TlVO3 (space group Pbcm) / HSE06 / computed band gap 3.89 eV
CuAlSn2P4 (space group Pmn2_1) / r²SCAN+rVV10 / formation energy -0.26 eV per atom
In3W2Se7 (space group P-6) / r2SCAN / density 6.48 g/cm³ / energy above competing phases 21 meV/atom / cohesive energy 4.03 eV/atom
Gd2MgBe2Si2O10 (space group P2_1/c) / r2SCAN / volume 10.5 Å³ per atom
Mg9In2O12 (space group C2/m) / HSE06 / computed band gap 3.77 eV
Bi3SbTe6 (space group P2_1/m) / G₀W₀@r²SCAN (with r²SCAN's spin-orbit coupling added) / computed least direct gap by G0W0 with spin-orbit coupling 0.64 eV / computed excess of the least direct gap over the band gap by G0W0 with spin-orbit coupling 0.03 eV
quicksilver (Hg) (space group Fm-3m), non-spin-polarized / r²SCAN+rVV10 / computed band gap 0.00 eV; vs experimental value: Hg (solid): band gap = 0 eV (a metal, no gap)
LiZr3Pd2N (space group Fd-3m) / PBEsol, with faces that a learned potential relaxed and DFT didn't / formation energy of a 5 nm particle, from slabs that a learned potential relaxed and DFT didn't -0.734 eV per atom
LaNiGe(001) surface (space group P4/nmm), non-spin-polarized / r2SCAN / work function 2.03 eV
LaNb3O9 (space group Pna2_1) / r2SCAN / bulk modulus 169 GPa
strontium nickelate (SrNiO3) (space group R-3m) / r²SCAN+U / elongation of the equilibrium shape 1.76 / flatness of the equilibrium shape 1 / share of the equilibrium shape on its main form of face 61 % / mean surface energy of the equilibrium shape 1.01 J/m² / formation energy of a 5 nm particle -1.708 eV per atom / sphericity of the equilibrium shape 0.89
Cr (space group Im-3m) / r2SCAN / computed band gap 0.00 eV; vs experimental value: band gap = 0 eV (bcc, a metal, no gap)
Ti3N2S(10-12) surface (space group P6_3/mmc) / r2SCAN / surface energy 1.40 J/m²
BiNb2O6 (space group C2/c) / r2SCAN / formation energy -2.45 eV per atom
C11b FeAl2 / r2SCAN / shear modulus 120 GPa / Young's modulus 274 GPa
Hf5Pd3(11-22) surface (space group P6_3/mcm) / r2SCAN / surface energy 1.73 J/m²